{"compound": "Al1 Na1 Te2", "space_group": "P-3m1", "method": "GGA-PBEsol", "formation energy [eV/atom]": -0.62}
{"compound": "Au1 Pd3", "space_group": "I4/mmm", "system": "at a pressure of 4 GPa", "method": "r²SCAN+SOC", "density of states within about 0.2 eV of the Fermi energy [states/eV per atom]": 1.415, "average band velocity magnitude at EF [10⁵ m/s]": 2.544}
{"compound": "C4 Hf1 V3", "space_group": "Pm-3m", "method": "PET-OMAD-S (machine-learned potential)", "compression modulus [GPa]": 281}
{"compound": "MoAlB MAB phase", "space_group": "Cmcm", "method": "WC", "density of states within about 0.2 eV of the Fermi energy [states/eV per atom]": 0.236}